Simulation summary

According to GGA-PBEsol, Sn3PbO8 [Pm] (biaxial ε_∥ = +2%, (001) plane) (remark: doubtful: two programs disagree under PBEsol) has a 50th-percentile optical transition energy of 6.177 eV.